Compound, Symmetry, System, Method, Remark, Result
Y₈GaSe₄S₃, R-3m, -, HISS, -, average DOS within approximately ±0.4 eV of the Fermi level 0.275 states/eV per atom
Zr₄NbN₅, R-3m, "neutral Hᵢ, 30-atom cell", r2SCAN+SOC, -, average DOS within approximately ±0.4 eV of the Fermi level 0.314 states/eV per atom
Mo₃Al₈, C2/m, "Sb_{Mo} (11-fold site), 1 in 9", DFT (r2SCAN), -, average DOS within approximately ±0.4 eV of the Fermi level 0.277 states/eV per atom
Ba₃YNb₂O₉, P-3m1, "neutral Nbᵢ, 30-atom cell", optB88-vdW, -, average DOS within approximately ±0.4 eV of the Fermi level 0.236 states/eV per atom
gamma TiAl, -, "Zr_{Al}, 1 in 16", LAK, -, average DOS within approximately ±0.4 eV of the Fermi level 0.823 states/eV per atom
Pd2In, Pnma, "Au substituting for Pd (site 1 of 2), 1 in 16", HSE03, -, average DOS within approximately ±0.4 eV of the Fermi level 0.305 states/eV per atom
lautite (CuAsS), Pnma, -, DFT (PBEsol), -, average DOS within approximately ±0.4 eV of the Fermi level 0.107 states/eV per atom
Ir₄Si₅, P2₁/m, "Cd_{Ir} (next to 3 Ir and 7 Si), 1 in 16", hybrid DFT (HSE06), -, average DOS within approximately ±0.4 eV of the Fermi level 0.112 states/eV per atom
SrY2Ni4Ga2, C2/m, "neutral Ni vacancy (8-fold site), 27-atom cell", MS-PBEl, -, average DOS within approximately ±0.4 eV of the Fermi level 0.672 states/eV per atom
Sc3Ti3FeBiSb, P-6, -, DFT-LDA, -, average DOS within approximately ±0.4 eV of the Fermi level 1.167 states/eV per atom; highest spin moment of any atom 0.003 Bohr magnetons; DOS spin polarization near EF 2.80 %
Ca₂MgAg₃Al₄, C222, "Pb_{Al} (site 1 of 3), 1 in 12", DFT (r2SCAN), -, average DOS within approximately ±0.4 eV of the Fermi level 0.459 states/eV per atom
ZrIn₆, Fm-3m, "neutral V_{In}, 28-atom cell", DFT (r2SCAN), -, average DOS within approximately ±0.4 eV of the Fermi level 0.478 states/eV per atom
Ni₆SiS₂, I4mm, "neutral Bᵢ, 36-atom cell", DFT-LDA, -, average DOS within approximately ±0.4 eV of the Fermi level 0.578 states/eV per atom
CuAu₃Ag₂Zn₈, Pm, -, SG4, -, average DOS within approximately ±0.4 eV of the Fermi level 0.255 states/eV per atom
MgCoSn, P4/nmm, -, DFT-LDA, -, average DOS within approximately ±0.4 eV of the Fermi level 0.696 states/eV per atom; highest spin moment of any atom 0.000 Bohr magnetons
CoPt₃Ni₄, P4/mmm, -, v2-sregTM, -, average DOS within approximately ±0.4 eV of the Fermi level 1.204 states/eV per atom; DOS spin polarization near EF -53.74 %; highest spin moment of any atom 1.903 Bohr magnetons
B1 NbC, -, "P_{C}, 1 in 27", hybrid DFT (HSE06), -, average DOS within approximately ±0.4 eV of the Fermi level 0.301 states/eV per atom
CaSn₂, R-3m, -, DFT-LDA, -, average DOS within approximately ±0.4 eV of the Fermi level 0.222 states/eV per atom
IrRhGe₄, Fddd, -, DFT (PBEsol), -, average DOS within approximately ±0.4 eV of the Fermi level 0.400 states/eV per atom
Ag₂₁AlSn₂, Immm, -, DFT (PBEsol), -, average DOS within approximately ±0.4 eV of the Fermi level 0.258 states/eV per atom; excess enthalpy over a mechanical mixture of Fm-3m Ag₇Al and Fm-3m Ag₇Sn -2.806 meV/atom
Zr6Al2P, P-62m, "neutral Zr vacancy (11-fold site), 27-atom cell", r2SCAN+D3(BJ), -, average DOS within approximately ±0.4 eV of the Fermi level 0.836 states/eV per atom
LaIrSn, P31m, "Zn_{Sn}, 1 in 9", r2SCAN+SOC, -, average DOS within approximately ±0.4 eV of the Fermi level 0.585 states/eV per atom
Zr₂Ir₃In₂, R-3m, "Pt_{Ir} (11-fold site), 16.7% Pt", r2SCAN+SOC, -, average DOS within approximately ±0.4 eV of the Fermi level 0.341 states/eV per atom
LaZrNi₈B₂, P6/mmm, "Zn_{Ni} (12-fold site), 1 in 24", DFT (r2SCAN), -, average DOS within approximately ±0.4 eV of the Fermi level 0.596 states/eV per atom
NbIr₂Cu, I4/mmm, -, DFT (PBEsol), -, average DOS within approximately ±0.4 eV of the Fermi level 0.615 states/eV per atom; modulus of rigidity (Hill average) 114.1 GPa; Hill Young's modulus EH 301.7 GPa; C11 378.7 GPa; C12 211.3 GPa; C13 245.0 GPa
LaPd₄P₂, P4₂/mnm, "C_{P}, 1 in 8", DFT (PBEsol), -, average DOS within approximately ±0.4 eV of the Fermi level 0.576 states/eV per atom
La₄PoTe₃, Pm-3m, "neutral V_{La} (next to 6 Te), 32-atom cell", r2SCAN+SOC, -, average DOS within approximately ±0.4 eV of the Fermi level 0.654 states/eV per atom
CoAuIn3, P3m1, -, BLYP, -, average DOS within approximately ±0.4 eV of the Fermi level 0.416 states/eV per atom
Rb₂NaHgF₆, Fm-3m, "O_{F}, 1 in 24", rev-vdW-DF2, "doubtful: the cells may differ in a second way, such as a distortion that only some of them made, so their differences needn't come from the stated change", average DOS within approximately ±0.4 eV of the Fermi level 0.503 states/eV per atom
Hf₄FeIr₃, I4/mmm, "neutral V_{Ir} (8-fold site), 32-atom cell", r2SCAN+rVV10, -, average DOS within approximately ±0.4 eV of the Fermi level 0.548 states/eV per atom; DOS spin polarization near EF 25.61 %; highest spin moment of any atom 1.968 Bohr magnetons
BaW₄O₁₂, Im-3m, "neutral Oᵢ, 34-atom cell", DFT (r2SCAN), -, average DOS within approximately ±0.4 eV of the Fermi level 0.364 states/eV per atom
NbRuIr₂, P4/mmm, "Ag_{Ir}, 1 in 16", HISS, -, average DOS within approximately ±0.4 eV of the Fermi level 0.356 states/eV per atom